Simulation summary

S(ads) on the (Co,Si)-terminated (110) face of CoSi2, 1.2 S atoms per nm², energetically preferred site | rev-vdW-DF2 | S vibrational frequency (lowest of three modes, frozen lattice) 137 cm⁻¹ | S vibrational frequency (second highest of three modes, frozen lattice) 168 cm⁻¹ | highest of three vibrational eigenfrequencies with only the S atom free to move 313 cm⁻¹
sulfur interstitial in the subsurface region of Rh(100), S in its lowest-energy position at 2.15–4.3 Å depth, 1.7 atoms nm⁻² | rev-vdW-DF2 | S vibrational frequency (lowest of three modes, frozen lattice) 334 cm⁻¹ | S vibrational frequency (second highest of three modes, frozen lattice) 336 cm⁻¹ | highest of three vibrational eigenfrequencies with only the S atom free to move 434 cm⁻¹
subsurface interstitial S under the Si-terminated hexagonal MoSi2(10-11) surface, 1.4 S atoms/nm², most stable site 2.15 to 4.3 Å deep | rev-vdW-DF2 (remark: metastable, as a structure with a displaced host atom lies over 1 eV lower) | S vibrational frequency (lowest of three modes, frozen lattice) 216 cm⁻¹ | S vibrational frequency (second highest of three modes, frozen lattice) 447 cm⁻¹ | highest of three vibrational eigenfrequencies with only the S atom free to move 510 cm⁻¹